Computed values

As₂GeNi₇Sn₂ (space group I4/mmm) | DFT (r2SCAN) | plasma frequency ω_p 4.00 eV | rms band velocity at the Fermi level 5.56 ×10⁵ m/s | ρ_0 × λ 18.2 ×10⁻¹⁶ Ω m² | ħω_p,min 1.42 eV | maximum plasma frequency 4.79 eV | ρλ product along the best axis 12.7 ×10⁻¹⁶ Ω m²
Au₃CuPt (space group C2/c) | DFT (r2SCAN) | plasma frequency ω_p 6.48 eV | rms band velocity at the Fermi level 9.18 ×10⁵ m/s | ρ_0 × λ 11.0 ×10⁻¹⁶ Ω m² | ħω_p,min 6.27 eV | maximum plasma frequency 6.88 eV | ρλ product along the best axis 9.69 ×10⁻¹⁶ Ω m²
CaGaSiZn₂ (space group I-4m2) | DFT (r2SCAN) | plasma frequency ω_p 5.51 eV | rms band velocity at the Fermi level 10.2 ×10⁵ m/s | ρ_0 × λ 18.5 ×10⁻¹⁶ Ω m² | ħω_p,min 2.12 eV | maximum plasma frequency 6.58 eV | ρλ product along the best axis 13.3 ×10⁻¹⁶ Ω m²
Ag₂Zr (space group P6/mmm) | DFT (r2SCAN) | plasma frequency ω_p 5.18 eV | rms band velocity at the Fermi level 5.43 ×10⁵ m/s | ρ_0 × λ 10.4 ×10⁻¹⁶ Ω m² | ħω_p,min 4.72 eV | maximum plasma frequency 5.99 eV | ρλ product along the best axis 8.10 ×10⁻¹⁶ Ω m²
Ag₂Lu (space group I4/mmm) | DFT (r2SCAN) | plasma frequency ω_p 5.02 eV | rms band velocity at the Fermi level 7.76 ×10⁵ m/s | ρ_0 × λ 16.4 ×10⁻¹⁶ Ω m² | ħω_p,min 4.81 eV | maximum plasma frequency 5.12 eV | ρλ product along the best axis 16.0 ×10⁻¹⁶ Ω m²
Pt₈Rh₂Zr (space group C2/m) | DFT (r2SCAN) | plasma frequency ω_p 3.64 eV | rms band velocity at the Fermi level 2.78 ×10⁵ m/s | ρ_0 × λ 11.9 ×10⁻¹⁶ Ω m² | ħω_p,min 3.26 eV | maximum plasma frequency 4.05 eV | ρλ product along the best axis 9.65 ×10⁻¹⁶ Ω m²
La₂Se₃Y (space group P-3m1) | r2SCAN+rVV10 | plasma frequency ω_p 5.16 eV | rms band velocity at the Fermi level 6.90 ×10⁵ m/s | ρ_0 × λ 13.7 ×10⁻¹⁶ Ω m² | ħω_p,min 5.02 eV | maximum plasma frequency 5.44 eV | ρλ product along the best axis 12.5 ×10⁻¹⁶ Ω m²
GeLa₆P₂Te₃ (space group C2/m) | r2SCAN+rVV10 | plasma frequency ω_p 3.16 eV | rms band velocity at the Fermi level 5.54 ×10⁵ m/s | ρ_0 × λ 28.3 ×10⁻¹⁶ Ω m² | ħω_p,min 2.69 eV | maximum plasma frequency 3.46 eV | ρλ product along the best axis 24.1 ×10⁻¹⁶ Ω m²
CCr₂Rh (space group R3m) | DFT (r2SCAN) | plasma frequency ω_p 3.47 eV | rms band velocity at the Fermi level 2.46 ×10⁵ m/s | ρ_0 × λ 10.9 ×10⁻¹⁶ Ω m² | ħω_p,min 2.38 eV | maximum plasma frequency 3.91 eV | ρλ product along the best axis 9.02 ×10⁻¹⁶ Ω m²
CaLaNiO₄ (space group I4mm) | r2SCAN+U | plasma frequency ω_p 2.09 eV | rms band velocity at the Fermi level 4.08 ×10⁵ m/s | ρ_0 × λ 48.1 ×10⁻¹⁶ Ω m² | ħω_p,min 0.74 eV | maximum plasma frequency 2.50 eV | ρλ product along the best axis 33.7 ×10⁻¹⁶ Ω m²
HfMgZr₂ (space group P4/mmm) | DFT (r2SCAN) | plasma frequency ω_p 3.93 eV | rms band velocity at the Fermi level 3.72 ×10⁵ m/s | ρ_0 × λ 12.9 ×10⁻¹⁶ Ω m² | ħω_p,min 3.47 eV | maximum plasma frequency 4.14 eV | ρλ product along the best axis 11.1 ×10⁻¹⁶ Ω m²
Ge₄La₂RhZn₃ (space group P-4m2) | DFT (r2SCAN) | plasma frequency ω_p 3.88 eV | rms band velocity at the Fermi level 4.98 ×10⁵ m/s | ρ_0 × λ 18.2 ×10⁻¹⁶ Ω m² | ħω_p,min 3.15 eV | maximum plasma frequency 4.20 eV | ρλ product along the best axis 16.1 ×10⁻¹⁶ Ω m²
B₂SeTi₅ (space group I4/mcm) | DFT (r2SCAN) | plasma frequency ω_p 2.01 eV | rms band velocity at the Fermi level 1.76 ×10⁵ m/s | ρ_0 × λ 24.0 ×10⁻¹⁶ Ω m² | ħω_p,min 1.74 eV | maximum plasma frequency 2.13 eV | ρλ product along the best axis 21.7 ×10⁻¹⁶ Ω m²
As₃Sc₄ (space group I-43d) | DFT (r2SCAN) | plasma frequency ω_p 1.50 eV | rms band velocity at the Fermi level 1.65 ×10⁵ m/s | ρ_0 × λ 40.7 ×10⁻¹⁶ Ω m² | current spin polarization 25 %
Al₅RhV (space group P4/mmm) | DFT (r2SCAN) | plasma frequency ω_p 4.54 eV | rms band velocity at the Fermi level 5.62 ×10⁵ m/s | ρ_0 × λ 14.6 ×10⁻¹⁶ Ω m² | ħω_p,min 4.18 eV | maximum plasma frequency 4.71 eV | ρλ product along the best axis 13.4 ×10⁻¹⁶ Ω m²
AuSn₂Y₂ (space group C2/m) | DFT (r2SCAN) | plasma frequency ω_p 2.86 eV | rms band velocity at the Fermi level 3.47 ×10⁵ m/s | ρ_0 × λ 23.8 ×10⁻¹⁶ Ω m² | ħω_p,min 2.46 eV | maximum plasma frequency 3.30 eV | ρλ product along the best axis 17.9 ×10⁻¹⁶ Ω m²